{"compound": "β-PtI2", "space_group": "P21/c", "method": "r2SCAN+D4, averaged at 300 K", "mean hole mass [mₑ]": 2.37}